First-principles data

uncharged 180° domain wall in a CuInP2S6-type monolayer of CuGaP2S6, started between two rows of mobile ions, two walls per 4 cells by DFT (LDA) (remark: not checked against measurements; the wall may be at a saddle, and functionals differ widely) -> wall energy (negative if stripes are preferred) -9.97 meV/Å, wall width (from the steepest gradient between rows) 5.1 Å, peak polar displacement between the walls as a share of the uniform layer's 1.01
SnS-type GeS monolayer, uncharged 180° domain wall, at +4% strain along the armchair axis with the other axis held, started on a row with an upper metal, two walls per 10 cells by DFT (LDA) (remark: not checked against measurements; the wall may be at a saddle, and functionals differ widely) -> wall energy (negative if stripes are preferred) 88.51 meV/Å, wall width (from the steepest gradient between rows) 5.4 Å, peak polar displacement between the walls as a share of the uniform layer's 0.99